[r2SCAN+rVV10] UIrS4 [P2/m]: mean electron mass = 11.00 m_e
[DFT-r2SCAN] Sr2CdZnO2S2 [P3m1]: mean electron mass = 0.29 m_e
[r2SCAN+rVV10] C11H7O3Re [#2]: mean electron mass = 9.00 m_e
[r2SCAN+rVV10] Rb4Pm3TmS8 [#166]: mean electron mass = 0.64 m_e
[DFT-r2SCAN] Rb2CuAuO4 [#38]: mean electron mass = 2.10 m_e
[r2SCAN+rVV10] ε-MoO3: mean electron mass = 1.10 m_e
[r2SCAN+U+rVV10] Rb2CrCl4 [#64]: mean electron mass = 1.60 m_e
[r2SCAN+rVV10] Cu2WTe4 [P-42m]: mean electron mass = 1.00 m_e
[r2SCAN+rVV10] CsNaCdS2 [I-4m2]: mean electron mass = 0.29 m_e
[r2SCAN+U+rVV10] Mn(SO4)2·2H2O [#2]: mean electron mass = 7.50 m_e
[DFT-r2SCAN] LaYS3 [Pnma]: mean electron mass = 0.48 m_e
[DFT-r2SCAN] Cu2ZnSnS4 [#112]: mean electron mass = 0.14 m_e
[r2SCAN+rVV10] SiH4Te [#38]: mean electron mass = 0.58 m_e
[DFT-r2SCAN] Ca2CuUS5 [#36]: mean electron mass = 13.00 m_e
[r2SCAN+U+rVV10] Tl2Ni(SeO3)2 [#12]: mean electron mass = 22.00 m_e
[DFT-r2SCAN] CaCu2O4 [#88]: mean electron mass = 2.60 m_e
[DFT-r2SCAN] Ba2YOsO6 [#225]: mean electron mass = 0.79 m_e
[DFT-r2SCAN] LiYOSe [#129]: mean electron mass = 1.10 m_e
[r2SCAN+U+rVV10] KYFeCl6 [#5]: mean electron mass = 9.00 m_e
[r2SCAN+rVV10] AcH2At [#164]: mean electron mass = 0.76 m_e
[r2SCAN+rVV10] Cs3KIn2Cl6 [C2/m]: mean electron mass = 0.71 m_e
[r2SCAN+rVV10] Bi2TeS2 [#160]: mean electron mass = 0.31 m_e
[DFT-r2SCAN] LiSr3Be3(BO3)3F4 [R3m]: mean electron mass = 0.57 m_e
[r2SCAN+U] Mn2TeO6 [#57]: mean electron mass = 1.50 m_e
[DFT-r2SCAN] CaLaAgF6 [#143]: mean electron mass = 0.75 m_e
[r2SCAN+rVV10] K4Tc2OCl10 [#139]: mean electron mass = 33.00 m_e
[DFT-r2SCAN] Na2Y2B2TeO10 [#14]: mean electron mass = 0.74 m_e
[r2SCAN+rVV10] NaPdPaTe3 [#63]: mean electron mass = 17.00 m_e
[DFT-r2SCAN] YTiSbO6 [#163]: mean electron mass = 1.70 m_e
[r2SCAN+rVV10] C8H6O5Zn [Pca21]: mean electron mass = 4.40 m_e
[DFT-r2SCAN] BaCeTcN4 [#11]: mean electron mass = 1.90 m_e
[r2SCAN+rVV10] Cs3OF [#11]: mean electron mass = 0.49 m_e